formula	symmetry	system	functional	remark	result
Al$_{2}$Ca$_{4}$N	-	slab cut parallel to the (110) plane, about 8 Å thick (on the ordered crystal's own axes)	HSE12s	-	average DOS within approximately ±0.2 eV of the Fermi level 0.339 states/eV per atom
AlGaLaPd	R3m, #160	(11$\bar{2}$0) surface, 8.5 Å film	LDA	-	average DOS within approximately ±0.2 eV of the Fermi level 0.814 states/eV per atom
Pd$_{2}$ScY	-	slab cut parallel to the (110) plane, about 7 Å thick	r2SCAN	-	average DOS within approximately ±0.2 eV of the Fermi level 0.656 states/eV per atom
Fe3PtNi2	Cmmm	(100) surface, 7.2 Å film	LDA	-	average DOS within approximately ±0.2 eV of the Fermi level 1.055 states/eV per atom; spin polarisation in the vicinity of the Fermi level -67.60 %; largest atomic spin magnetic moment 3.057 Bohr magnetons
IrRuSc$_{2}$	Fm$\bar{3}$m, #225	-	r2SCAN	-	average DOS within approximately ±0.2 eV of the Fermi level 0.441 states/eV per atom; mean Fermi velocity ⟨v$_{F}$⟩ 7.701 10⁵ m/s
Rh$_{3}$Sn	P6$_{3}$/mmc, #194	(10$\bar{1}$0) surface, 9.6 Å film	PBEsol	-	average DOS within approximately ±0.2 eV of the Fermi level 0.938 states/eV per atom
Ag$_{2}$Cu$_{7}$	I4/mmm, #139	(110) surface, 7.7 Å film	LDA	-	average DOS within approximately ±0.2 eV of the Fermi level 0.312 states/eV per atom
AlHfNiPd	P6$_{3}$mc, #186	-	PBEsol	-	average DOS within approximately ±0.2 eV of the Fermi level 0.591 states/eV per atom; G$_{VRH}$ 62.94 GPa; VRH Young's modulus 167.8 GPa; elastic stiffness c11 256.0 GPa; elastic stiffness c12 132.7 GPa; elastic stiffness c13 116.4 GPa
Sb3Te2	R-3m	(10-11) surface, 10.9 Å film	SCAN+rVV10	-	average DOS within approximately ±0.2 eV of the Fermi level 0.296 states/eV per atom
Al$_{3}$Au$_{4}$	I4/mmm, #139	(110) surface, 7.3 Å film	HSE06	doubtful	average DOS within approximately ±0.2 eV of the Fermi level 0.296 states/eV per atom
InPd$_{2}$Zr	-	slab cut parallel to the (110) plane, about 7 Å thick, with Ga for the outermost In	TASK	doubtful	average DOS within approximately ±0.2 eV of the Fermi level 0.575 states/eV per atom
Mg2Sc2Ir4B	I4/mmm	(101) surface, 14.0 Å film	GAM	-	average DOS within approximately ±0.2 eV of the Fermi level 0.287 states/eV per atom